Simulation summary

formula & case & functional & remark & result \\
\hline
reaction Rh(cod)(Cp)* → Rh(cod)* + (Cp)* on Rh(211) & cod: 1,5-cyclooctadiene & harmonic transition-state theory on r2SCAN+rVV10//rev-vdW-DF2 & the same calculation in rev-vdW-DF2 missed its lab check on barriers; an adsorbate's ring lies on the surface, and has nearly left its metal; the slab's lower magnetic state isn't used & log10 of the rate constant of the forward reaction in s⁻¹ at 200 °C 10.2; log10 of the rate constant of the forward reaction in s⁻¹ at 300 °C 10.7; log10 of the rate constant of the forward reaction in s⁻¹ at 400 °C 11.1 \\
transfer of one hydrogen atom from CH$_3$OH* to the surface, leaving CH$_2$OH*, on Ir(211) initially covered with 1.6 EtCp groups/nm² & 1.82 nm² of surface per periodic cell & harmonic transition-state theory on RPBE//rev-vdW-DF2 & the barrier may be too high, as the path starts above the reactants' lowest state & log10 of the rate constant of the forward reaction in s⁻¹ at 200 °C 8.2; log10 of the rate constant of the forward reaction in s⁻¹ at 300 °C 8.9; log10 of the rate constant of the forward reaction in s⁻¹ at 400 °C 9.5; log10(k$_{rev}$/s⁻¹) at 300 °C, per site at unit coverages 3.4 \\
the reaction RuCl2(CO)3* → RuCl(CO)3* + Cl* on Ru(0001) precovered with 3.9 Cl per nm² & 1.02 nm² cell & harmonic transition-state theory on RPBE//rev-vdW-DF2 & the layer rearranges into a higher form than its reference, and a lower one may exist; may be too fast, as any rise to the separated fragments isn't counted & log10 of the rate constant of the forward reaction in s⁻¹ at 200 °C 9.1; log10 of the rate constant of the forward reaction in s⁻¹ at 300 °C 9.6; log10 of the rate constant of the forward reaction in s⁻¹ at 400 °C 10.0 \\
reaction Mo(PhEt)2* + O* → Mo(PhEt)* + cyclo[C(CH2CH3)(O)CHCHCHCHCH]* on Mo(110) precovered with 9.1 O per nm² & 1.75 nm² cell, PhEt: ethylbenzene & harmonic transition-state theory on RPBE//rev-vdW-DF2 & includes a transfer of charge that depends on the cell, and is probably overstated; the path may rise further; only an estimate, as no saddle converged; may be too fast, as any rise to the separated fragments isn't counted & log10 of the forward rate constant in s⁻¹ at 200 °C, per site at unit coverages -16.7; log10 of the forward rate constant in s⁻¹ at 300 °C, per site at unit coverages -11.7; log10 of the forward rate constant in s⁻¹ at 400 °C, per site at unit coverages -8.1 \\